Computed values

crystal  symmetry  system  functional  result
BaLaTi2O5N  Pmc21  (010) surface  r²SCAN  γ_surf 1.21 J/m2
KNaAl2Si2Te2Se6  P1  -  r2SCAN+rVV10  formation energy -0.85 eV per atom
BaHfN5Ti3  Cmcm, #63  -  r²SCAN  formation energy -1.71 eV per atom
double perovskite Ca3O6W  -  compare: structure  RPBE against the same structure relaxed again  RPBE energy above the lower-energy polymorph in the attempt's report 35 meV/atom